DFT results

According to optB86b-vdW, tetragonal VMoFe$_{2}$ (P4/mmm) (remark: doubtful: it includes the strain energy of another functional's geometry) has a ΔE$_{f}$ of -0.08 eV per atom.
At the DFT (PBEsol) level, monoclinic ordered Cs$_{2}$PdTe$_{1.5}$Se$_{0.5}$ (Pm) shows a ΔE$_{f}$ of -0.84 eV per atom.
According to PET-OMat-S (machine-learned potential), an isolated sheet of trigonal PtSeTe (P$\bar{3}$m1) (1-layer slab) (remark: doubtful: it includes the strain energy of another functional's geometry) has a ΔE$_{f}$ of -0.37 eV per atom.
According to DFT (r2SCAN), hexagonal LaAg$_{3}$In$_{2}$ (P6$_{3}$/mmc) has a ΔE$_{f}$ of -0.29 eV per atom.
According to MS0, tetragonal Sc$_{2}$Ag$_{2}$Cr$_{3}$WO$_{16}$ (P$\bar{4}$m2) (remark: doubtful: it includes the strain energy of another functional's geometry) has a ΔE$_{f}$ of -1.96 eV per atom.
At the r2SCAN+D3(BJ)-ATM level, tetragonal Pd$_{2}$CuAl (I4/mmm) shows a ΔE$_{f}$ of -0.64 eV per atom.
At the PET-OMAD-S (machine-learned potential) level, monoclinic Ti$_{5}$Se$_{3}$S (Cm) shows a ΔE$_{f}$ of -1.22 eV per atom.
At the MACE-MPA-0 (machine-learned potential) level, monoclinic Sc$_{5}$Ga$_{2}$N$_{7}$ (C2/m) shows a ΔE$_{f}$ of -1.37 eV per atom.
At the TM level, monoclinic ZrVTe$_{4}$ (P2/m) (remark: doubtful: it includes the strain energy of another functional's geometry) shows a ΔE$_{f}$ of -0.63 eV per atom.
At the HSE06+D3(BJ) level, monoclinic IrPt$_{2}$S$_{6}$ (C2/m) (remark: doubtful: it includes the strain energy of another functional's geometry) shows a ΔE$_{f}$ of -0.45 eV per atom.
According to DFT (PBEsol), Na3HClF (C2/m) has a ΔE$_{f}$ of -1.52 eV per atom.
According to hybrid DFT (HSE06), monoclinic TlHfS$_{2}$F (P2$_{1}$/m) has a ΔE$_{f}$ of -1.91 eV per atom.
At the AM05 level, trigonal LiLuSTe (P3m1) (remark: doubtful: it includes the strain energy of another functional's geometry) shows a ΔE$_{f}$ of -1.49 eV per atom.
At the hybrid DFT (HSE06) level, Rb2P2MnS6 (P21/c) shows a ΔE$_{f}$ of -0.92 eV per atom.
According to hybrid DFT (HSE06), tetragonal Mg$_{2}$Y$_{3}$Sc (P4/mmm) (remark: doubtful: it includes the strain energy of another functional's geometry) has a ΔE$_{f}$ of -0.08 eV per atom.
At the MACE-MPA-0 (machine-learned potential) level, orthorhombic BaCaSnAsP (Cmc2$_{1}$) shows a ΔE$_{f}$ of -0.84 eV per atom.